Computed values

| Crystal | Space group | System | Theory | Remark | Result |
|---|---|---|---|---|---|
| MoSi₂ | No. 139 | C11b, tension ∥ [101], all other σij = 0 | DFT-r2SCAN | past the first instability in r2SCAN | shortest interatomic distance d(Mo–Si) at the highest stress for pairs that were neighbours before straining 2.58 Å; largest separation of initially neighbouring molybdenum and silicon atoms at the highest stress reached 3.05 Å; smallest silicon–silicon separation at maximum stress between atoms that were neighbours at zero strain 2.64 Å; length of the longest original Si–Si bond at the stress maximum 2.95 Å |
| Mo substituting for Ni at the (110) twin boundary in MnP-type NiSi | - | 2.94 solute atoms per nm² | DFT-r2SCAN | - | minimum Mo-Si distance 2.40 Å; minimum Mo-Ni distance 2.57 Å; Bader charge on the molybdenum solute 0.24 e; extra boundary-normal displacement of the grains compared with the clean boundary (positive = expansion) 0.15 Å |
| Mo in place of Si at the (011) twin boundary in C54-phase TiSi₂ | - | areal solute density 3.53 atoms/nm², lattice parameters ordered a < b < c | DFT-r2SCAN | - | minimum Mo-Si distance 2.46 Å; minimum Mo-Ti distance 2.55 Å; Bader charge on the molybdenum solute -0.19 e; extra boundary-normal displacement of the grains compared with the clean boundary (positive = expansion) 0.14 Å |
| Mo on the Co site at the Σ11 (113)[1-10] symmetric tilt grain boundary of fluorite-structured CoSi₂ | - | solute concentration per unit boundary area: 2.13 nm⁻² | DFT-r2SCAN | - | minimum Mo-Si distance 2.46 Å; minimum Mo-Co distance 2.83 Å; Bader charge on the molybdenum solute 0.17 e; extra boundary-normal displacement of the grains compared with the clean boundary (positive = expansion) 0.14 Å |